DFT results

Formula, Symmetry, Functional, Remark, Surface energy [J m-2]
BeCu₂SiTe₄ (112), "I4̄2m, no. 121", r²SCAN+rVV10, may be polar, 0.59